We ran B2GP-PLYP-D3(BJ)//ωB97X-D3(BJ) on the gas-phase dissociative ionization e⁻ + BHMe2 → BHMe⁺ + CH3 + 2 e⁻ (remark: not checked against measurements) and found that its thermodynamic threshold energy at 0 K is 11.31 eV.
We ran DFT-r2SCAN on an In atom (bonded to 6 O; 3.70 Å from the defect) at an O vacancy holding one H (charge +1; as H on metal; the missing O was bonded to 4 In; nearest metals In at 1.8 Å, In at 2.6 Å, In at 2.6 Å, In at 3.6 Å and In at 3.6 Å) in amorphous In2O3 (remark: such values missed their lab check, which had only other elements; a learned potential made the glass; includes a lasting rearrangement of the glass) and found that its ¹¹⁵In nuclear quadrupole coupling constant (C_Q) is 240 MHz and its electric field gradient asymmetry parameter is 0.11.